Within DFT (LDA), CrB-type tantalum monoboride(100) (9.8 Å film) (remark: doubtful: it includes the strain energy of another functional's geometry) is found to have a γ_surf of 4.56 J m⁻².
Within vdW-DF, hexagonal magnesium oxide(11-20) (space group P63mc) (4.9 Å film) (remark: doubtful: it includes the strain energy of another functional's geometry) is found to have a γ_surf of 1.54 J m⁻². Experimentally, MgO (phase not stated) has a surface energy of 1.2 J/m² (single crystal, 77 K, approximate mean effective surface energy to initiate cleavage, pre-cracked and tested at -196 C, double-cantilever beam cleavage).
Within HSEsol, orthorhombic AlAu2Sr2(100) (space group Fdd2) (5.4 Å film) (remark: doubtful: it includes the strain energy of another functional's geometry) is found to have a γ_surf of 0.79 J m⁻².
Within DFT-PBEsol, cubic Zn2AuZr(110) (space group Fm-3m) (9.0 Å film) is found to have a γ_surf of 1.26 J m⁻².
Within DFT-PBEsol, the (100) surface of Rh3In (space group Pmmn) (6.8 Å film) is found to have a γ_surf of 1.67 J m⁻².
cubic GaCoRuV(110) (space group F-43m) (6.2 Å film) was studied in DFT-PBEsol, where its γ_surf equals 2.24 J m⁻².
The (10-10) surface of TiCoAl (space group P-62m) (8.0 Å film) was studied in PET-OMat-S (machine-learned potential), where its γ_surf equals 1.87 J m⁻².
Within HSE12, orthorhombic Na2KP(100) (space group Pmmn) (19.6 Å film) (remark: doubtful: it includes the strain energy of another functional's geometry) is found to have a γ_surf of 0.48 J m⁻².